We ran GGA-PBE on YPdIn in P-62m and found that its E_form is -0.83 eV atom⁻¹.

When tetragonal F6 Ni1 Pd1 Rb2 in I4/mmm, #139 is calculated with HSE, the V/N is 16.1 Å³/atom.